* SnGe4Si3 (P-43m): r2SCAN+rVV10 bulk modulus 77 GPa
* YCu4Al8 (I4/mmm, No. 139): r2SCAN bulk modulus 114 GPa